First-principles data

formula  case  functional  remark  result
pristine Ru(0001)  surface Ru atom (bonded to H and 9 Ru, and to C and B of the adsorbate; 0.1 Å above the adsorbate-free surface's top heavy atom; one of 3 alike) beside intact adsorbed BMe3, surface concentration Γ = 0.99 nm⁻²  PBEsol ΔSCF on r2SCAN+rVV10 geometries  its lab check passed, but had no case like this  core-level Ru 3d5/2 binding energy (from the Fermi level, calibrated to one measured line) 279.83 eV; core-level Ru 3d5/2 binding-energy shift (relative to the substrate's own line) -0.17 eV
pristine W(110)  Ru atom (bonded to 6 C, and to 4 W of the surface) of intact adsorbed RuCp2, surface concentration Γ = 0.88 nm⁻²  PBEsol ΔSCF on r2SCAN+rVV10 geometries  its lab check passed, but had no case like this; partly dissociated, with a bond stretched by over 18%; its calibration, in a metal, may not carry over; less sure for a transition metal in a compound  core-level Ru 3d5/2 binding energy (from the Fermi level, calibrated to one measured line) 279.79 eV
bare CoSi2(111), ending in a Si-Co-Si trilayer  Ru atom (in O3Ru; bonded to 3 O, and to Si and 2 Co of the surface) of reacted RuO4 (split into O3Ru (on Co and Si) and O (on Co and Si)), coverage 0.91 per nm²  r2SCAN ΔSCF on r2SCAN+rVV10 geometries  its lab check passed, but had no case like this; its calibration, in a metal, may not carry over; other products may be lower; less sure for a transition metal in a compound  core-level Ru 3d5/2 binding energy (from the Fermi level, calibrated to one measured line) 279.99 eV